{"compound": "Bi3SbSe6", "system": "isolated sheet", "method": "r²SCAN+rVV10", "remark": "doubtful", "electron affinity [eV]": 4.90}
{"compound": "YScIn2N4", "space_group": "R-3m, rhombohedral", "system": "ε = -4.5% along [11-20], all other strain components zero", "method": "DFT (r2SCAN)", "mean distance to the nearest neighbour [Å]": 2.272, "shortest distance from In to its first shell of neighbours [Å]": 2.290, "longest distance from In to its first shell of neighbours [Å]": 2.360}
{"compound": "WMoS3Se", "space_group": "Cm", "system": "+0.75% biaxial strain in the (100) plane", "method": "r²SCAN+D3(BJ)", "volume [Å³ per atom]": 18.8}
{"compound": "Lu6Fe2In", "space_group": "Immm", "method": "DFT (PBE)", "volume [Å³ per atom]": 23.8}